Simulation summary

DFT-r2SCAN run on Rb2WO2F4 (space group P21/m) finished: V/N = 16.7 Å3/atom
DFT-HSE06 run on ilmenite-type SnTiO3 (space group R-3) finished: HSE06 hole complexity factor = 1.0, minimum effective mass of holes over all directions at the HSE06 level = 0.49 m₀, m_h* in the heaviest direction (HSE06) = 0.51 m₀, smallest HSE06 direct gap between the top two valence bands near the band edge = 2.65 eV, assured p-type complexity factor at the HSE06 level = 1.0, assured HSE06 hole DOS effective mass = 0.48 m₀
r²SCAN+rVV10 run on (100)-oriented Bi2IrRhHf2 surface (space group P-4m2) (remark: may be polar) finished: surface energy = 1.74 J/m²
DFT-r2SCAN run on (210)-oriented BeNiSi surface (space group F-43m), NSP calculation finished: WF = 4.38 eV
DFT-r2SCAN run on CdInPS (space group Pmm2) finished: V/N = 25.7 Å3/atom
r²SCAN+rVV10 run on CaPb4Se5 (space group P4/nmm) finished: magnetic moment = 0.00 Bohr magnetons per atom
DFT-r2SCAN run on TiBeN2 (space group P3m1) finished: magnetic moment = 0.00 Bohr magnetons per atom
DFT-r2SCAN run on lenaite (FeAgS2) finished: rigidity modulus = 16 GPa, Young's modulus of elasticity = 45 GPa